{"formula": "bare (0001) surface of θ-TaN ending in an Ta layer", "case": "ordered monolayer of the thiol C8H18S (R-SH → RS* + ½ H2, R = octyl), molecules packed at 4.48 per nm², 1 to a cell", "xc": "r2SCAN+rVV10 on rev-vdW-DF2 geometries", "remark": "not checked against measurements", "substrate workfunction (WF) before SAM deposition [eV]": 5.25}
{"formula": "beta-Ga2O3", "sg": "C2/m", "case": "F on O's site next to a vacancy of Ga, on the Ga site with 4 O neighbours at a mean 1.84 Å and the O site with 3 Ga neighbours at a mean 1.91 Å, net spin 1 μB at charge -1 and 0 μB at charge -2, in a metastable form at charge -1", "xc": "DD-r2SCAN", "remark": "such values missed their lab check", "spectral width of the emission at T = 0 K (e⁻ capture, initial q = -1) [eV]": 0.61}
{"formula": "amorphous Si2N2O surface with 1.7 NH2/nm², 3.4 OH/nm² and 3.4 NH/nm²", "case": "etch step (*NH)2(*O)Si(OH) + HF(g) → (*NH)2SiF(OH) + *OH (HF breaking the Si-O back bond), central Si with r(Si–O) = 1.62, 1.66 Å and r(Si–N) = 1.70, 1.73 Å before reaction, scissile bond 1.66 Å, A_cell = 1.18 nm²", "xc": "r2SCAN+rVV10", "remark": "its edge-sharing tetrahedra may be unusually reactive; one patch of a glass that a learned potential made; one site of one small amorphous model; the product has a lower form; the surface is metastable, as it has a lower form", "change in zero-point energy from the separated reactants to the product [eV]": 0.07}
{"formula": "gas-phase dissociative ionization e⁻ + AlMe2(NC4H8) → AlMe2⁺ + NC4H8 + 2 e⁻", "case": "ligand: pyrrolidino", "xc": "CCSD(T)//ωB97X-D3(BJ)", "remark": "not checked against measurements", "Eth (thermochemical, 0 K) [eV]": 10.29}
{"formula": "gaseous SiEt2Cl2", "case": "name: dichlorodiethylsilane", "xc": "binary-encounter-Bethe (BEB) theory on G0W0 levels//ωB97X-D3(BJ)", "remark": "not checked against measurements", "total ionisation cross section σ_ion for 12 eV electrons [Å²]": 0.262, "total ionisation cross section σ_ion for 15 eV electrons [Å²]": 2.58, "total ionisation cross section σ_ion for 20 eV electrons [Å²]": 7.83, "total ionisation cross section σ_ion for 30 eV electrons [Å²]": 15.2, "total ionisation cross section σ_ion for 50 eV electrons [Å²]": 20.9, "total ionisation cross section σ_ion for 70 eV electrons [Å²]": 21.8}
{"formula": "a Si dangling bond (backed by three N) with added H near the interface of Si3N4 on GaN(1-100)", "case": "5.0 Å into the amorphous Si3N4 from interface 2", "xc": "HSE06 hybrid DFT", "remark": "one site in one model; a lower structure may be missing; a form with H as a separate proton is probably lower; not checked against measurements", "binding energy of H relative to an interstitial H 4.6 Å into the amorphous Si3N4, EF at the valence-band maximum of GaN (positive = bound) [eV]": -5.43, "H binding energy, EF at the center of the GaN band gap, reference interstitial H 4.6 Å into amorphous Si3N4, positive when bound [eV]": -2.22}
{"formula": "MgO", "case": "point defect Cr_Mg, total magnetic moment 2 μB for q = +2 and 3 μB for q = +1", "xc": "HSE06 hybrid DFT", "remark": "such values missed their lab check", "lattice relaxation energy in charge state +2, starting from the relaxed structure of charge state +1 [eV]": 1.15, "Huang–Rhys factor in charge state +2, starting from the geometry of charge state +1": 15, "effective phonon energy ħΩ in charge state +2, along the +2/+1 configuration coordinate [meV]": 74, "lattice relaxation energy in charge state +1, starting from the relaxed structure of charge state +2 [eV]": 1.23, "Huang–Rhys factor in charge state +1, starting from the geometry of charge state +2": 16, "effective phonon energy ħΩ in charge state +1, along the +2/+1 configuration coordinate [meV]": 72}
{"formula": "B1 CaO with 2 substitutional Zn on the Ca sublattice per 16-formula-unit supercell", "case": "one quasi-random cell, stress-free, space group Fmm2, pseudocubic axes a ≤ b ≤ c, single domain at 0 K and fixed strain", "xc": "DFT (PBEsol)", "remark": "the same calculation in r2SCAN+rVV10 missed its lab check; functionals disagree on whether it's polar; the cell is polar, so this may be a frozen ferroelectric's response", "lowest principal static k-value": 23.3, "intermediate principal component of the diagonalized static dielectric tensor": 43.0, "largest eigenvalue of the static dielectric tensor": 55.1}
{"formula": "the aqueous equilibrium [Ni(C2H4NO2)2(H2O)2] + C2H4NO2⁻ ⇌ [Ni(C2H4NO2)3]⁻ + 2 H2O", "case": "ligand, in any protonation state: glycinate", "xc": "LC-ωPBE-D3(BJ)/SMD//B3LYP-D4 with no outer waters", "remark": "the same calculation in ωB97M-V/SMD missed its lab check; the method's mean absolute error on like measurements is 10.4 log units", "log10 of the stability constant at 25 °C": 11.0}
{"formula": "Pt(CH3)2(CO)2 adsorbed on Si-terminated PtSi(011) (b < a < c) precovered with 5.7 Cl nm⁻²", "case": "in-plane cell area 1.58 nm²", "xc": "r2SCAN+rVV10//rev-vdW-DF2", "remark": "the same calculation in rev-vdW-DF2 missed its lab check on clean surfaces; the surface itself rearranges", "adsorption energy, with more negative values meaning stronger binding [eV]": -0.46}
{"formula": "amorphous oxide of In and Ga in the atomic ratio 1:2", "case": "O atom (bonded to 1 In and 2 Ga; 3.81 Å from the defect) at interstitial H (charge +1; as a hydroxyl; nearest metals Ga at 2.4 Å, Ga at 2.5 Å, In at 2.6 Å, Ga at 2.9 Å and In at 3.3 Å)", "xc": "LAK on r2SCAN geometries", "remark": "such values missed their lab check; a learned potential made the glass; includes a lasting rearrangement of the glass", "NQCC C_Q for ¹⁷O [MHz]": -5.78}
{"formula": "loss of neutral C6H6 on electron ionization of gas-phase Cr(C6H6) to leave Cr⁺ and 2 free electrons", "xc": "PBE0-D3(BJ)//ωB97X-D3(BJ)", "remark": "not checked against measurements", "Eth (thermochemical, 0 K) [eV]": 7.26}